## near-interface Si dangling bond with three C back-bonds at SiO2/4H-SiC(1-100), 0.2 Å into the 4H-SiC from interface 1, total charge 0, reaction: Si• + HF → Si-F + H
LC-ωPBE results
remark: one path at one site in one model; not checked against measurements
asymptotic reaction energy (separated reactants to separated products): -0.56 eV

## a Si dangling bond (backed by two Si and one O) near the interface of HfSiO4 on Si(001), 0.6 Å into the Si from interface 2, the lower (001) face of Si against HfSiO4, total charge 0, reaction: Si• + HCl → Si-Cl + H
RPBE results
remark: one path at one site in one model; an end point may not be fully relaxed; not checked against measurements
asymptotic reaction energy (separated reactants to separated products): 1.57 eV

## N3≡Al• dangling bond near the Si3N4/polar Al0.25Ga0.75N interfaces, 0.7 Å into the Al0.25Ga0.75N from interface 1, the metal face, (0001), of Al0.25Ga0.75N against Si3N4, total charge 0, reaction: Al• + H2 → Al-H + H
hybrid DFT (HSE06) results
remark: one path at one site in one model; not checked against measurements
asymptotic reaction energy (separated reactants to separated products): 0.93 eV